First-principles data

indium gallium aluminum nitride In2GaAl3N6 in Cm, zinc substituting for indium (ZnIn) (site 1 of 2), site fraction 1/6; DFT (PBEsol); a-axis lattice constant 11.98 Å; lattice constant b 3.209 Å; c-axis length 7.714 Å; average bond length at the dopant site (4 nearest neighbors) 2.033 Å; volume change per atom -1.473 %
ordered AlTe0.25Se0.25S0.5 in P3m1; PBE+D3(BJ); a-axis lattice constant 3.723 Å; c-axis length 16.16 Å
tantalum molybdenum nitride Ta3Mo3N4 in P4mm, oxygen substituting for nitrogen (ON) (site 4 of 4), with 12.5% oxygen; r2SCAN meta-GGA; a-axis lattice constant 3.034 Å; c-axis length 12.60 Å; average bond length at the dopant site (6 nearest neighbors) 2.221 Å; volume change per atom 0.131 %
Th2SbN2 in I4/mmm, indium substituting for antimony (InSb), biaxial ε_∥ = -2% on (001), doping level 1/5; DFT (PBEsol); a-axis lattice constant 3.930 Å; c-axis length 13.75 Å; average bond length at the dopant site (20 nearest neighbors) 3.774 Å; volume change per atom -0.898 %
ordered In0.5Ga0.5As0.5Sb0.5 in Pmm2; DFT (PBE); a-axis lattice constant 4.368 Å; lattice constant b 4.386 Å; c-axis length 12.41 Å; density ρ 5.326 g/cm3; ⟨d_NN⟩ 2.654 Å; separation of the closest pair of atoms 2.564 Å
TaSiC2 in P3m1; DFT-LDA; a-axis lattice constant 3.183 Å; c-axis length 16.39 Å
ε-FeSi, arsenic substituting for silicon (AsSi), site fraction 1/16; DFT (PBE); a-axis lattice constant 4.478 Å; average bond length at the dopant site (13 nearest neighbors) 2.603 Å; volume change per atom 0.923 %
CoRuCuAl in I-4m2, Fe substituting for Cu, 1 in 8; DFT (PBEsol); a-axis lattice constant 3.710 Å; c-axis length 7.060 Å; average bond length at the dopant site (12 nearest neighbors) 2.569 Å; volume change per atom -0.439 %
fluorite-type Ga2Au, mercury substituting for gallium (HgGa), site fraction 1/16; r2SCAN meta-GGA; a-axis lattice constant 6.143 Å; average bond length at the dopant site (4 nearest neighbors) 2.776 Å; volume change per atom 2.079 %
AlB2-type VB2; DFT (PBE); a-axis lattice constant 2.996 Å; c-axis length 3.025 Å; density ρ 5.123 g/cm3; ⟨d_NN⟩ 1.919 Å; average distance between V and its 12 nearest neighbours 2.298 Å; vs measured: a = 3.01, c = 3.07 Å (C32), density = 5.1 g/cm³ (hexagonal, theoretical density)
Hf6ZrC4N3 in R3m, B substituting for C (site 1 of 4), 25% B; DFT (PBEsol); a-axis lattice constant 3.241 Å; c-axis length 56.00 Å; average bond length at the dopant site (6 nearest neighbors) 2.361 Å; volume change per atom 1.459 %
InLiRbCsCl6 in F-43m, germanium substituting for indium (GeIn), site fraction 1/4; DFT (PBEsol); a-axis lattice constant 10.13 Å; average bond length at the dopant site (6 nearest neighbors) 2.458 Å; volume change per atom -0.794 %
Ge in P43212, substitutional boron (BGe) (site 1 of 2), site fraction 1/24; DFT (PBE); a-axis lattice constant 5.938 Å; c-axis length 7.041 Å; average bond length at the dopant site (4 nearest neighbors) 2.160 Å; volume change per atom -3.551 %
tantalum tungsten silicide TaWSi4 in Cmmm; DFT (PBEsol); a-axis lattice constant 4.568 Å; lattice constant b 7.964 Å; c-axis length 4.566 Å; density ρ 9.539 g/cm3; ⟨d_NN⟩ 2.640 Å; separation of the closest pair of atoms 2.640 Å
Mo in Im-3m; r2SCAN meta-GGA; a-axis lattice constant 3.154 Å; vs measured: a = 3.147 Å (bcc, standard value)
ordered Ta0.5Nb0.5C in R-3m, manganese substituting for tantalum (MnTa), site fraction 1/7; r2SCAN meta-GGA; a-axis lattice constant 3.155 Å; c-axis length 15.48 Å; average bond length at the dopant site (6 nearest neighbors) 2.208 Å; volume change per atom -0.554 %